Calculated properties

Calculations on Mn migration by the vacancy mechanism in HfN (space group Fm-3m) (on N's site, paired with a vacancy of N) with RPBE on r2SCAN geometries (remark: not checked against measurements) yield an impurity–vacancy binding energy (positive if attractive) of 0.09 eV.
Calculations on iron diffusion via vacancies in AlNi (space group Pm-3m, No. 221) (Ni-site substitutional–vacancy pair, vacancy also on the Ni site) with r2SCAN (remark: not checked against measurements) yield an impurity–vacancy binding energy (positive if attractive) of 0.03 eV.
With PBEsol on r2SCAN geometries, we obtain for silicon diffusion via vacancies in Ta2N (space group P-31m, No. 162) (Ta-site substitutional–vacancy pair, vacancy also on the Ta site) (remark: not checked against measurements) an impurity–vacancy binding energy (positive if attractive) of 1.00 eV.
Calculations on La migration by the vacancy mechanism in TiAl3 (space group I4/mmm) (on Al's site, paired with a vacancy of Al) with PBEsol on r2SCAN geometries (remark: not checked against measurements) yield an impurity–vacancy binding energy (positive if attractive) of 1.25 eV.